formula; space group; case; method; remark; result
AgRbO; I4/mmm, no. 139; -1% biaxial strain in the (100) plane; WC; -; average electron effective mass 0.51 mₑ
CoMnZr2Se2; R3m, no. 160; -; LDA; doubtful: it includes the strain energy of another functional's geometry; E_form -0.60 eV/atom